First-principles data

r2SCAN meta-GGA predicts that cleavage through a sheet of interstitial H in the (10-10) plane of GaN (P63mc) (wurtzite structure, 12.09 H per nm² or 2 per primitive cell of the plane, neutral cell, cut between atomic planes 1.84 Å apart, with Ga and N outermost on both sides, with H on the relaxed surface after cleaving) (remark: on a k-mesh that may miss the band edges) has a calculated band gap E<sub>g</sub> of the slab (surface states included) of 2.20 eV. r2SCAN meta-GGA gives the recoil ejection of O from the surface of bare (10-10) surface of wurtzite ZnO (velocity given to the outermost O atom at 25° from the outward normal, random unshadowed azimuth, O-Zn bonds to the surface: 3, 1.34 nm² cell, T = 0 K) (remark: on a coarse k-mesh that may miss the band edges) a calculated VBM–CBM gap of the slab before the recoil kick of 1.25 eV. r2SCAN meta-GGA gives the recoil ejection of AlF3 from the surface of (1-102)-oriented fluorinated α-Al<sub>2</sub>O<sub>3</sub> with 8.2 terminal F per nm² and 8.2 bridging F per nm² (outward-normal kick to the whole AlF<sub>3</sub> group incl. shared ligands, 3 Al-O and 4 F-Al bonds to the surface, Al 1.57 Å below the highest atom, 1.22 nm² cell, 0 K) (remark: on a coarse k-mesh that may miss the band edges) a calculated VBM–CBM gap of the slab before the recoil kick of 6.21 eV. r2SCAN meta-GGA predicts that the recoil ejection of HfBr from the surface of reconstruction of clean monoclinic HfO<sub>2</sub>(001) in which 2 Br were then put in place of O at 0.9 per nm² (outward-normal kick to the whole HfBr group incl. shared ligands, 5 Hf-O and 2 Br-Hf bonds to the surface, Hf 1.92 Å below the highest atom, 1.06 nm² cell, 0 K) (remark: on a coarse k-mesh that may miss the band edges) has a calculated VBM–CBM gap of the slab before the recoil kick of 3.99 eV. r2SCAN meta-GGA predicts that the (111) facet of magnesium oxide MgO (Fm-3m) (17.0 Å thick slab with O- and Mg-terminated faces, cleaved between planes 1.21 Å apart, relaxed in a (1×1) surface cell) (remark: may depend on the slab's thickness; on a k-mesh that may miss the band edges) has a calculated band gap E<sub>g</sub> of the slab (surface states included) of 0.00 eV.